amorphous Zn79Ga21 oxide
functional: r²SCAN
remark: a learned potential made the glass
ε(0): 12.201

Ti0.23La0.06Te0.71Ox glass
functional: r²SCAN
remark: a learned potential made the glass
ε(0): 22.595

Al0.86Mg0.14Ox glass
functional: r²SCAN
remark: a learned potential made the glass
ε(0): 8.506

indium tin oxide glass (Sn/(In+Sn) = 0.47)
functional: r²SCAN
remark: a learned potential made the glass
ε(0): 15.877

amorphous Ta50Zr50 oxide
functional: r²SCAN
remark: a learned potential made the glass
ε(0): 21.719

Ta0.55Ba0.19Ge0.15Si0.11Ox glass
functional: r²SCAN
remark: a learned potential made the glass
ε(0): 13.330

amorphous In90Si10 oxide
functional: r²SCAN
remark: a learned potential made the glass
ε(0): 15.937

silver-selenium glass (10 at.% Ag and 90 at.% Se)
functional: r²SCAN
remark: a learned potential made the glass
ε(0): 15.070

Ta0.75Zn0.19Ti0.06Ox glass
functional: r²SCAN
remark: a learned potential made the glass
ε(0): 17.944

amorphous Sn60Al26In14 oxide
functional: r²SCAN
remark: a learned potential made the glass
ε(0): 12.982

silicon magnesium oxynitride glass (Si0.58Mg0.42O0.774N0.538)
functional: r²SCAN
remark: a learned potential made the glass
ε(0): 8.988

boron calcium silicon oxynitride glass (B0.62Ca0.21Si0.17O0.868N0.408)
functional: r²SCAN
remark: a learned potential made the glass
ε(0): 6.517

Zn0.64Sn0.29Ga0.07Ox glass
functional: r²SCAN
remark: a learned potential made the glass
ε(0): 14.576

amorphous In33Zn29Ga25Sn13 oxide
functional: r²SCAN
remark: a learned potential made the glass
ε(0): 14.674

In0.35Sn0.35Mg0.3Ox glass
functional: r²SCAN
remark: a learned potential made the glass
ε(0): 13.481

amorphous Al61Te39 oxide
functional: r²SCAN
remark: a learned potential made the glass
ε(0): 12.668

indium tungsten oxide glass (In0.83W0.17O1.755)
functional: r²SCAN
remark: a learned potential made the glass
ε(0): 17.873

Zr0.68Al0.16Si0.16Ox glass
functional: r²SCAN
remark: a learned potential made the glass
ε(0): 18.707

Se0.78Ge0.22 glass
functional: r²SCAN
remark: a learned potential made the glass
ε(0): 7.597

amorphous Zn57In43 oxide
functional: r²SCAN
remark: a learned potential made the glass
ε(0): 15.353

Hf0.51Sc0.32La0.17Ox glass
functional: r²SCAN
remark: a learned potential made the glass
ε(0): 20.859

amorphous Si63Ca37 oxynitride with 36% N
functional: r²SCAN
remark: a learned potential made the glass
ε(0): 8.861

Si0.79P0.15Al0.06Ox glass
functional: r²SCAN
remark: a learned potential made the glass
ε(0): 3.853

amorphous Zn65In35 oxide
functional: r²SCAN
remark: a learned potential made the glass
ε(0): 13.991

Zr0.4Hf0.32Al0.28Ox glass
functional: r²SCAN
remark: a learned potential made the glass
ε(0): 18.692

amorphous In8Se72Te20
functional: r²SCAN+rVV10
remark: a learned potential made the glass
static permittivity εs: 18.4

B0.46Ca0.23Al0.19Si0.12Ox glass
functional: r²SCAN
remark: a learned potential made the glass
ε(0): 6.444

amorphous Ge35Te36Se29
functional: r²SCAN
remark: a learned potential made the glass
ε(0): 15.181

In0.78Sn0.12W0.1Ox glass
functional: r²SCAN
remark: a learned potential made the glass
ε(0): 17.977

HfTiOx glass (Hf:Ti = 67:33)
functional: r²SCAN
remark: a learned potential made the glass
ε(0): 22.255

amorphous As18Se44Te38
functional: r²SCAN
remark: a learned potential made the glass
ε(0): 19.996

silicon magnesium boron oxynitride glass (Si0.65Mg0.23B0.12O1.202N0.339)
functional: r²SCAN
remark: a learned potential made the glass
ε(0): 6.402